First-principles data

* stishovite (SiO2): rSCAN (remark: doubtful: it includes the strain energy of another functional's geometry) formation energy per atom -2.94 eV atom⁻¹ [observed: formation enthalpy = -874.4 kJ/mol (stishovite, 298 K)]
* Au2 Bi1 In3 (R3m): rSCAN (remark: doubtful: it includes the strain energy of another functional's geometry) formation energy per atom -0.18 eV atom⁻¹
* Cu1 Ge1 O2 (Cmc2_1): PBE formation energy per atom -0.78 eV atom⁻¹
* Bi2 Pb1 Sn1 (P-6m2): PET-MAD-S 1.6 (machine-learned potential) formation energy per atom 0.17 eV atom⁻¹
* ordered Sn0.875Si0.125 (P-43m): PBE formation energy per atom 0.06 eV atom⁻¹
* CdZnSn2O6 (R3): MACE-MPA-0 (machine-learned potential) formation energy per atom -1.62 eV atom⁻¹
* TiMo3N4 (P2/m): PBEsol formation energy per atom -0.94 eV atom⁻¹
* Cs2 F7 Rb1 V1 (P4/mbm): PBE+U formation energy per atom -3.12 eV atom⁻¹
* NaCrO2 (C2/m): PBEsol formation energy per atom -1.96 eV atom⁻¹ [observed: NaCrO2 (hexagonal, R-3m): formation enthalpy = -876.5 kJ/mol (298 K)]
* O6 Pb1 Ru2 Sr1 (P4/mmm): SevenNet-0 (machine-learned potential) formation energy per atom -1.35 eV atom⁻¹
* WMoS4 (Pmn21): r2SCAN (remark: doubtful: it includes the strain energy of another functional's geometry) formation energy per atom -0.75 eV atom⁻¹
* juangodoyite (Na2CuC2O6): SevenNet-0 (machine-learned potential) formation energy per atom -1.49 eV atom⁻¹
* Cl1 Cu2 F1 (P4/mmm): MS2 (remark: doubtful: it includes the strain energy of another functional's geometry) formation energy per atom -0.34 eV atom⁻¹
* PbAl2ZrO6 (Imm2): MACE-MPA-0 (machine-learned potential) formation energy per atom -2.73 eV atom⁻¹
* C3 Hf2 Ti1 (P-3m1): PBEsol formation energy per atom -0.96 eV atom⁻¹
* Hf1 Se6 V1 Zr1 (P3m1): PBEsol formation energy per atom -0.81 eV atom⁻¹
* Pb4SSe2Te (Pmm2): WC formation energy per atom -0.53 eV atom⁻¹
* ordered HgS0.25Se0.75 (P3m1): AM05 formation energy per atom -0.33 eV atom⁻¹
* ordered Cd0.8Hg0.2Se (Imm2): PBEsol formation energy per atom -0.49 eV atom⁻¹
* ordered SnS0.5Se1.5 (P3m1): LDA formation energy per atom -0.39 eV atom⁻¹
* ordered Sn0.25Si0.75C (Cm): PET-MAD-S 1.6 (machine-learned potential) formation energy per atom 0.05 eV atom⁻¹
* C2 Ni2 Pr1 (Fddd): PBE formation energy per atom 0.05 eV atom⁻¹
* ScY2Al3N6 (P3m1): vdW-DF-C09 (remark: doubtful: it includes the strain energy of another functional's geometry) formation energy per atom -1.64 eV atom⁻¹
* Sn5Si3 (P-43m): PBEsol formation energy per atom 0.13 eV atom⁻¹